First-principles data

[transition-state theory on ωB97M-V//r²SCAN+rVV10] methylated amorphous SiO2 (a model of SiOCH), with 2.8 Si-CH3 and 1.4 OH per nm², carrying the product of O-H* + Mo(cht)(CO)3 → O-Mo(CO)3(cht·H)*, reaction Mo(CO)3(cht·H)* + H2 → MoH(CO)3* + cht·H2, in-plane cell area 1.45 nm², pressure of the gas 10 Pa (remark: not checked against measurements; one patch of a glass that a learned potential made; the precursor's own reaction is doubtful; the slab may have a lower form; with estimated vibrations): Ea for desorption of the gaseous product (Arrhenius, 250 °C) = 0.84 eV, 250 °C desorption rate constant of the gaseous product, as log10(k/s⁻¹) = 11.5
[transition-state theory on rev-vdW-DF2//r²SCAN+rVV10] amorphous HfO2 with 6.7 OH/nm², reaction [C2H5S2]* + HfCl4 → Cl* + [C2H5S2]HfCl3 at a full inhibitor layer of 1,2-ethanedithiol (bound by ethanedithiol + OH* → C2H5S2* + H2O; 3.3 per nm²), in-plane cell area 1.19 nm², pressure of the gas 10 Pa (remark: not checked against measurements; one patch of a glass that a learned potential made; the separated products may be too high; with estimated vibrations): Ea for desorption of the gaseous product (Arrhenius, 250 °C) = 1.00 eV, 250 °C desorption rate constant of the gaseous product, as log10(k/s⁻¹) = 10.5
[transition-state theory on rev-vdW-DF2//r²SCAN+rVV10] a-Si3N4 with 4.3 F/nm² and 4.3 NH/nm², reaction N-H* + Ru(EtCp)2 → N-Ru(EtCp)* + EtCpH (Ru(EtCp)2 = bis(ethylcyclopentadienyl)ruthenium), in-plane cell area 1.16 nm², pressure of the gas 10 Pa (remark: not checked against measurements; its edge-sharing tetrahedra may be unusually reactive; one patch of a glass that a learned potential made; the slab has a lower form): Ea for desorption of the gaseous product (Arrhenius, 250 °C) = 1.58 eV, 250 °C desorption rate constant of the gaseous product, as log10(k/s⁻¹) = 4.4